Computed values

Crystal, Space group, Case, Functional, Remark, Result
rhombohedral bismuth triselenide, -, Na incorporated on the Bi sublattice (NaBi), r2SCAN+rVV10, -, sodium Bader net charge at a total defect charge of -2 0.84 e
Si2ON2, Cmc21, Na on Si's site, r²SCAN, this charge state isn't settled, sodium Bader net charge at a total defect charge of -1 0.86 e